{"compound": "Si(100)-(2×1), with one H on each dimer atom", "system": "Si2H6 adsorbed, 1.18 nm² cell", "method": "transition-state theory on rev-vdW-DF2//r2SCAN+rVV10", "remark": "not checked against measurements", "log10 of the rate coefficient for molecular desorption in s⁻¹ at 150 °C": 12.6}
{"compound": "methylated a-SiO2 representing SiOCH, with surface densities of 2.8 nm⁻² for Si-CH3 and 1.4 nm⁻² for OH", "system": "H2 adsorbed on a full inhibitor layer of hexamethyldisilazane (bound by SiMe3(NHSiMe3) + H* → SiC3H9* + SiC3H11N; 0.7 per nm²), lateral cell area: 1.45 nm²", "method": "transition-state theory on ωB97M-V//r2SCAN+rVV10", "remark": "r2SCAN+rVV10 missed its lab check on layers' densities and losses; one patch of a glass that a learned potential made; the slab may have a lower form", "log10 of the rate coefficient for molecular desorption in s⁻¹ at 150 °C": 12.9, "log10 of the rate coefficient for molecular desorption in s⁻¹ at 250 °C": 12.9, "log10 of the rate coefficient for molecular desorption in s⁻¹ at 350 °C": 12.8, "log10 of the rate coefficient for molecular desorption in s⁻¹ at 450 °C": 12.8}
{"compound": "amorphous HfO2 with 6.7 OH/nm²", "system": "H2 adsorbed on a full inhibitor layer of bis(dimethylamino)dimethylsilane (bound by SiMe2(NMe2)2 + H* → SiC4H12N* + C2H7N; 1.7 per nm²), lateral cell area: 1.19 nm²", "method": "transition-state theory on HSE06-D3(BJ)//r2SCAN+rVV10", "remark": "r2SCAN+rVV10 missed its lab check on layers' densities and losses; one patch of a glass that a learned potential made", "log10 of the rate coefficient for molecular desorption in s⁻¹ at 150 °C": 12.0, "log10 of the rate coefficient for molecular desorption in s⁻¹ at 250 °C": 12.0, "log10 of the rate coefficient for molecular desorption in s⁻¹ at 350 °C": 12.0, "log10 of the rate coefficient for molecular desorption in s⁻¹ at 450 °C": 12.0}
{"compound": "clean W(110)", "system": "Si2Cl6 adsorbed on a full inhibitor layer of butanethiol (bound by BuSH → C4H9* + S* + ½ H2; 2.7 per nm²), less one molecule per cell,, lateral cell area: 1.48 nm²", "method": "transition-state theory on optB88-vdW//r2SCAN+rVV10", "remark": "not checked against measurements; with estimated vibrations", "log10 of the rate coefficient for molecular desorption in s⁻¹ at 250 °C": 11.0, "log10 of the rate coefficient for molecular desorption in s⁻¹ at 400 °C": 12.6}
{"compound": "Ru(0001) at full monolayer H* coverage on fcc sites", "system": "H2 adsorbed, lateral cell area: 1.01 nm²", "method": "transition-state theory on rev-vdW-DF2//r2SCAN+rVV10", "remark": "not checked against measurements", "log10 of the rate coefficient for molecular desorption in s⁻¹ at 150 °C": 11.7, "log10 of the rate coefficient for molecular desorption in s⁻¹ at 250 °C": 11.7, "log10 of the rate coefficient for molecular desorption in s⁻¹ at 350 °C": 11.6, "log10 of the rate coefficient for molecular desorption in s⁻¹ at 450 °C": 11.5}
{"compound": "bare Cu(111)", "system": "(diisopropylamino)silane adsorbed on a full inhibitor layer of butanethiol (bound by BuSH → C4H9S* + ½ H2; 6.1 per nm²), 1.48 nm² cell", "method": "transition-state theory on optB88-vdW//r2SCAN+rVV10", "remark": "not checked against measurements; with estimated vibrations", "log10 of the rate coefficient for molecular desorption in s⁻¹ at 150 °C": 12.5}
{"compound": "clean TiN(100)", "system": "MoO2Cl2 adsorbed on a full inhibitor layer of butylphosphonic acid (bound by BuPO3H2 → PC4H10O3* + ½ H2; 5.6 per nm²), lateral cell area: 1.78 nm²", "method": "transition-state theory on optB88-vdW//r2SCAN+rVV10", "remark": "not checked against measurements; with estimated vibrations", "log10 of the rate coefficient for molecular desorption in s⁻¹ at 250 °C": 12.3}
{"compound": "amorphous Al2O3 surface with 7.2 F atoms per nm²", "system": "full inhibitor layer of aniline (bound by aniline → aniline*), surface cell area 1.11 nm², 0.9 molecules nm⁻²", "method": "transition-state theory on rev-vdW-DF2//r2SCAN+rVV10", "remark": "r2SCAN+rVV10 missed its lab check on layers' densities and losses; one more molecule would fit; one patch of a glass that a learned potential made; the slab has a lower form", "log10 of the rate coefficient for molecular desorption in s⁻¹ at 150 °C": -2.5, "log10 of the rate coefficient for molecular desorption in s⁻¹ at 250 °C": 1.5, "log10 of the rate coefficient for molecular desorption in s⁻¹ at 350 °C": 4.2, "log10 of the rate coefficient for molecular desorption in s⁻¹ at 450 °C": 6.1}